Computed values

| Compound | Space group | System | Method | Remark | Result |
|---|---|---|---|---|---|
| bare (10-10)-oriented GaN surface | - | ordered monolayer of the phosphonic acid C2H7O3P (R-PO(OH)2 → RPO3H* + H*, R = ethyl, H* on a surface anion), 2.43 molecules per nm², 2 per cell | r2SCAN+rVV10 on rev-vdW-DF2 geometries | not checked against measurements; protons moved, so the layer isn't quite the equation's product | per-molecule reaction energy ΔE_r (from the uncoated surface and gaseous reactant, ΔE_r < 0 favorable) -5.63 eV |
| initially adsorbate-free Cu(110) slab with Cl added at an areal density of 8.4 nm⁻² | - | recoil ejection of CuCl from the surface, kick along the outward normal to the group CuCl as a whole with ligands that it shared with its neighbours, which has 7 Cu-Cu, 1 Cu-Cl and 2 Cl-Cu bonds to the surface and whose Cu lies 1.82 Å below the highest atom, 0.72 nm² cell at 0 K, one trajectory after a recoil of 5.587 eV | r2SCAN molecular dynamics | - | CuCl height at 16.34 fs relative to its initial position 0.53 angstrom; CuCl height at 33.98 fs relative to its initial position 1.04 angstrom; CuCl height at 51.83 fs relative to its initial position 1.52 angstrom; CuCl height at 71.16 fs relative to its initial position 2.01 angstrom; CuCl height at 91.88 fs relative to its initial position 2.51 angstrom; CuCl height at 114.77 fs relative to its initial position 3.01 angstrom |
| non-crystalline In–Ga–Zn oxide with [In]:[Ga]:[Zn] = 2:1:1 | - | O atom (bonded to 2 In and 1 Ga; 2.64 Å from the defect) at interstitial H (charge -1; as a hydroxyl; nearest metals Zn at 2.6 Å, In at 2.7 Å, In at 3.0 Å, In at 3.1 Å and In at 3.1 Å) | r2SCAN | not checked against measurements; a learned potential made the glass; metals trap two of the electrons, and in HSE06 such forms are almost never as stable as charge +1; includes a lasting rearrangement of the glass; without the cell's charged background, about 0.2 eV higher per unit of positive charge; with the core hole its sign may differ | initial-state contribution to the O 1s binding energy shift from the average over O atoms in the defect-free film -0.42 eV; initial-state ΔBE(O 1s) vs. the same atom without the defect -0.23 eV |
| Mn at the coincidence interface of Ru(0001) with Ti(0001) | - | one solute atom per 1.01 nm², matched at 16:13 surface cells, rotated by 13.9°, Ti strained by 2.2% and 2.2% | r2SCAN | this method missed its lab check; an idealized interface, with no sites tried inside the Ti; the conductor would break within itself first | Rice-Wang change in cleavage work per impurity atom (negative when embrittling), impurity left on the Ru side of the cleaved interface -0.53 eV; work of separation with solute minus that without, per area (solute on the Ru side of the fracture) -0.08 J m⁻² |
| reaction 2 Ni(acac)2(g) + 7 Al(C2H5)3(g) → Ni2Al3(s) + 4 Al(C2H5)2(acac)(g) + 13 C2H4(g) + 13/2 H2(g) | - | acac: acetylacetonate | optB88-vdW//rev-vdW-DF2 | this method missed its lab check, putting depositions too far uphill | electronic energy of reaction -0.72 eV; reaction free energy at 200 °C with each gas at 1 bar -10.97 eV; reaction free energy at 300 °C with each gas at 1 bar -12.75 eV; reaction free energy at 400 °C with each gas at 1 bar -14.51 eV |
| hydroxylated α-cristobalite SiO2(101) (single silanols, 4.9 OH/nm²) | - | Si atom (in C6H18ClSb2Si2; bonded to 3 C and Sb; one of 2 alike) of the adsorbed product of the step O-SbCl2* + Sb(SiMe3)3 → O-SbCl(Sb(SiMe3)2)* + SiMe3Cl (earlier: SbCl3 binds at O-H and loses Cl as HCl), coverage 0.61 per nm² | r2SCAN ΔSCF on r2SCAN+rVV10 geometries | its lab check passed, but had no case like this; the product may have lower forms; less sure, as electrons probably drifted into a level that the hole pulls down | Si 2p3/2 BE (vs. E_vac of the adsorbate-free surface, one-point calibration to experiment) 105.44 eV; silicon 2p3/2 core-electron binding energy shift (ΔCEBE) from the same level in the substrate -3.21 eV; screening component of the substrate-referenced silicon 2p3/2 binding-energy shift -1.15 eV |
| AlN (aluminium nitride) | - | hydrogen–beryllium defect pair (H_i–Be_Al), net spin 1 μB at charge -1 and 0 μB at charge -2 | HISS | one charge is never the lowest (negative U); the pair isn't bound at some charges; such values missed their lab check | E_rel (q = -1, from the q = -2 geometry) 1.42 eV; S_HR in charge state -1, from the geometry of charge state -2 20; ħΩ (charge -1, -1/-2 configuration coordinate) 68 meV; E_rel (q = -2, from the q = -1 geometry) 1.79 eV; S_HR in charge state -2, from the geometry of charge state -1 22; ħΩ (charge -2, -1/-2 configuration coordinate) 79 meV |
| bare diamond(100), with symmetric dimers (2×1) | - | O atom (in C5H7O2; bonded to C, and to C of the surface) of reacted acetylacetone (enol) (split into C5H7O2 (on C) and H (on C)), coverage 0.99 per nm² | PBEsol ΔSCF on r2SCAN+rVV10 geometries | other products may be lower | O 1s BE (vs. E_vac of the adsorbate-free surface, one-point calibration to experiment) 538.01 eV |
| bare Rh(111) | - | ordered monolayer of the thiol C11H22S (R-SH → RS* + ½ H2, R = undec-10-enyl), 5.36 molecules per nm², 1 per cell | optB88-vdW on rev-vdW-DF2 geometries | not checked against measurements; noisy by about 0.05 eV | work function of the bare surface 5.47 eV |
| zinc-blende AlAs | F-43m | Al on As's site, charge +4, atom: As with 5 Al at 2.47 to 2.64 Å, 2.6 Å from the defect | r2SCAN ΔSCF | such values missed their lab check; one k-point can split like atoms by about 0.3 eV; less sure, as charge may have moved towards the hole | As 3d XPS chemical shift relative to the defect-free host 1.64 eV; core-hole screening component of the arsenic 3d XPS chemical shift vs. the defect-free crystal -0.18 eV |
| OH-covered monoclinic HfO2(-111) (2.3 terminal OH nm⁻², 2.3 bridging OH nm⁻²) | - | band of the Hf-O stretch of OH bonded to Hf (one mode per cell) at the reacting site after the step O-H* + RuCp2 → O-Ru(C5H5)* + CpH, 1.3 nm² cell | r2SCAN+rVV10 | such values missed their lab check in r2SCAN+rVV10; the product may have lower forms; less sure, as it couples to atoms that were held | harmonic vibrational frequency 554 cm^-1 |
| H interstitial in amorphous In-Mg-O (In:Mg = 5:1) | - | 145-atom sample no. 2, Fermi level at the conduction band minimum, against ½H2 | DD-PBE0 | a learned potential made the glass; not checked against measurements | formation energy at the most stable site in charge state +1 -1.22 eV; minimum E_form over sites (q = -1, non-hydride structures omitted at q = -1) 0.62 eV |
| clean adatom-covered Si(111)-(2×2) surface | - | reaction Al(CH3)3(g) → Al(CH3)2* + CH3* (dissociative adsorption; Al(CH3)2 goes to the Si rest atom and CH3 to the Si adatom) at an adatom and the nearest rest atom (bare Si and bare Si), 1.54 nm² cell | r2SCAN+rVV10 | - | R(Al-Si) in the transition-state geometry, new bond 2.59 angstrom; R(C-Si) in the transition-state geometry, new bond 2.48 angstrom; transition-state interatomic distance of the Al–C bond broken in the reaction 2.14 angstrom; lower bound on the size of the imaginary frequency along the reaction coordinate at the TS 325 cm^-1 |
| α-aluminum(III) oxide | R-3c | vacancy–carbon defect pair (V_O–C_O), net spin 1 μB at charge -1 and 0 μB at charge -2, in a metastable form at charge -2 | DD-r2SCAN | such values missed their lab check | 0 K emission peak width (FWHM) for capture of a CBM electron by the -1 charge state 0.70 eV; emission bandwidth at 0 K for hole capture by a center of charge -2 0.59 eV |
| amorphous In-Ga oxide (In:Ga = 1:1) | - | In atom (bonded to 6 O; 2.91 Å from the defect) at interstitial H (charge +1; as a hydroxyl; nearest metals Ga at 2.4 Å, Ga at 2.4 Å, In at 2.8 Å, In at 2.9 Å and Ga at 3.0 Å) | r2SCAN | such values missed their lab check, which had only other elements; a learned potential made the glass; includes a lasting rearrangement of the glass | C_Q (e²qQ/h) of ¹¹⁵In 38 MHz; EFG tensor asymmetry 0.35 |
| wurtzite CdSe (P63mc) with Br on 2.78% of the Se sites (4.9×10²⁰ cm⁻³) | - | periodic array of neutral dopants, at the undoped r2SCAN+rVV10 lattice, no spin-orbit coupling | r2SCAN | the same calculation in HSE06 missed its lab check | Moss–Burstein shift from rigid-band filling of the pure host to the same electron concentration 1.240 eV; electron effective mass from the plasma frequency (undoped host, rigid bands, same n) 0.333 m₀; unscreened Drude plasma frequency of the pure host with equivalent rigid-band electron doping 1.42 eV |
| HfB2 | P6/mmm | AlB2-type structure, in shear on (0001) along [2-1-10], other stresses relaxed | PBEsol | - | shear stress (true) at 1.4% applied shear strain 3.87 GPa; shear stress (true) at 3.5% applied shear strain 9.61 GPa; shear stress (true) at 7% applied shear strain 18.7 GPa; shear stress (true) at 10.5% applied shear strain 26.9 GPa; shear stress (true) at 14% applied shear strain 33.8 GPa; shear stress (true) at 17.5% applied shear strain 39.2 GPa |
| B on Si's site with added H near the interface of SiO2 on Si0.75Ge0.25(001) strained to Si | - | 3.5 Å into the Si0.75Ge0.25 from interface 1 | HISS | one site in one model; one charge is only metastable; its depth differs with its charge; the same calculation in HSE06 missed its lab check | thermodynamic charge-state transition energy (-1/-2) from the valence band top of Si0.75Ge0.25 1.57 eV |
| Si4O5N2 (amorphous) | - | reaction Si-N + HCl → Si-Cl + H-N of one molecule with one Si-N bond, at one 1.84 Å bond picked for a low product, with the attacked Si bonded to 3 O and 1 N, and the leaving N to 3 Si at angles of 110° and 142° to the bond, at the transition state | r2SCAN+rVV10 | a learned potential made the glass | q_Bader(attacked Si) 3.15 e; Bader charge on the leaving N atom -2.21 e; net Bader charge on the reacting molecule's Cl -0.38 e; transferred-H Bader charge 0.34 e |
| intermediate in the aqueous cleavage of the Si-N bond of Si(OH)3-N(CH3)SiH3 (a cluster model of SiCN) by acid hydrolysis with H3O⁺ | - | 3 further explicit waters, etchant at 1 mol/L, associative path; at this point: adduct | B3LYP-D4/C-PCM | - | Si–N_LG distance (LG: leaving group) 1.951 angstrom |
| m-zirconium(IV) oxide | - | hafnium–aluminum defect pair (Hf_Zr–Al_Zr), charge 0, spin 1/2, about C1 symmetry, nucleus: O with 3 Zr at 2.03 to 2.18 Å, 2.97 Å from the atom with the most spin | HSE06 | a lower, rearranged state exists | site-projected net spin of p character (PAW sphere) 0.018 electrons |
| non-crystalline In–Ga–Zn oxide with [In]:[Ga]:[Zn] = 1:2:1 | - | O atom (neighbours Ga at 1.86 Å (which has 4 O), Zn at 1.96 Å (4 O), Ga at 2.02 Å (5 O), In at 2.46 Å (5 O); 2.75 Å from the defect) at an O vacancy holding one H (charge -1; as H on metal; the missing O was bonded to 1 In and 2 Ga; nearest metals Ga at 1.9 Å, In at 2.0 Å, Ga at 2.5 Å, Zn at 2.7 Å and In at 3.1 Å) | r2SCAN | not checked against measurements; a learned potential made the glass; metals trap two of the electrons, and in HSE06 such forms are almost never as stable as charge +1; includes a lasting rearrangement of the glass; without the cell's charged background, about 0.2 eV higher per unit of positive charge; with the core hole its sign may differ | initial-state contribution to the O 1s binding energy shift from the average over O atoms in the defect-free film 0.22 eV; initial-state ΔBE(O 1s) vs. the same atom without the defect 0.35 eV |
| amorphous indium-zinc oxide (1:2 In:Zn) | - | O atom (bonded to 1 In and 3 Zn; 3.40 Å from the defect) at interstitial H (charge +1; as a hydroxyl; nearest metals Zn at 2.4 Å, Zn at 2.4 Å, Zn at 2.5 Å, Zn at 2.6 Å and In at 2.8 Å) | HSE06 on r2SCAN geometries | such values missed their lab check; a learned potential made the glass | ¹⁷O quadrupole coupling C_Q (eQV_zz/h) 1.51 MHz |
| TiC (titanium(IV) carbide) | Fm-3m | Cl_i migration, at rest Cl takes a site of C and pushes that atom out | RPBE on rescaled r2SCAN geometries | not checked against measurements; the lowest interstitial has a host atom off its site, which may take a high barrier to reach; the small cell strains the saddle, raising its energy; a lower path may have been missed | E_m (3D diffusion, without ZPE) 5.12 eV; E_m for 3D diffusion (incl. r2SCAN ZPE) 5.11 eV |